Calculated properties

Crystal  Space group  System  Theory  Result
kesterite Cu2BeSnSe4  -  -  r2SCAN+rVV10  mass density 5.57 g cm⁻³; E_hull (compound itself excluded from the hull) 19 meV atom⁻¹; atomisation energy per atom 3.78 eV/atom
Ca3Ni4Ga4  I-43m, #217  temperature: 1400  PET-MAD, by classical dynamics  linear thermal expansivity α averaged over 300–1400 K in MD with a foundation potential 15.9 ppm/K
ZnBeS2  R3m  (01-18) surface  r2SCAN+rVV10  specific surface energy 0.7 J/m2
Sc3Ir5Si2  P4/mbm  -  r2SCAN  modulus of rigidity 110 GPa; E 280 GPa